Computed values

Calculations on SnAuSr (P6₃/mmc, hexagonal) with MACE-MPA-0 (machine-learned potential) yield a GH of 21.16 GPa, a modulus of elasticity (Hill average) of 53.67 GPa, an elastic stiffness coefficient c11 of 89.44 GPa, an elastic stiffness coefficient c12 of 41.82 GPa, an elastic stiffness coefficient c13 of 25.88 GPa and an elastic stiffness coefficient c33 of 34.23 GPa.
Calculations on HfTeH2 (R-3m) (on the lattice of HfSeH2) with rVV10 yield a lowest zone-centre optic mode frequency (negative when imaginary) of 48.55 1/cm.
Calculations on Zr₃Te (Pm-3m, cubic) with HISS (remark: doubtful) yield an average Fermi velocity of 3.862 10⁵ m/s.
With DD-r2SCANH+SOC, we obtain for Sn₂CaO₅ (Cmcm, orthorhombic) a computed Eg of 4.60 eV.
Calculations on AlCuV₂ (P4/mmm, tetragonal) with HSE06 yield a computed Eg of 0.00 eV.
With r2SCAN, we obtain for ordered MgSe₀.₅Te₀.₅ (I-42d, tetragonal) (under biaxial strain of -1.2% in the (001) plane) a cell volume per atom of 29.6 A^3/atom.
With MACE-MPA-0 (machine-learned potential), we obtain for Cu₄PdSb (F-43m, cubic) (external pressure of 4 GPa) (remark: without LO-TO splitting) a highest Γ-point phonon frequency of 307 1/cm.
With PET-OMAD-S (machine-learned potential), we obtain for ordered Cd₀.₄Hg₀.₄Zn₀.₂Se (Cm, monoclinic) (under biaxial strain of -1.5% in the (001) plane) an E(ε) − E(0) of 2.247 meV per atom and an average in-plane stress (tensile positive) of -0.891 GPa.
Calculations on AuMoNb₂ (Fm-3m, cubic) with BEEF-vdW yield an electronic density of states near the Fermi level (within about 0.2 eV) of 1.041 states/eV per atom and an average Fermi velocity of 3.178 10⁵ m/s.
With PBEsol, we obtain for β′-molybdenum(VI) oxide (under biaxial strain of +2% in the (001) plane) a lowest zone-centre optic mode frequency (negative when imaginary) of 31.78 1/cm.
Calculations on NiIr₂La₂ (Immm, orthorhombic) with PBEsol yield a longitudinal wave speed cL in a polycrystal of 3.688 km/s, a polycrystalline transverse sound velocity of 1.503 km/s and a θD from elastic constants of 185.6 K.
With r2SCAN, we obtain for TiSi2Se6 (P-31m) a computed Eg of 0.00 eV.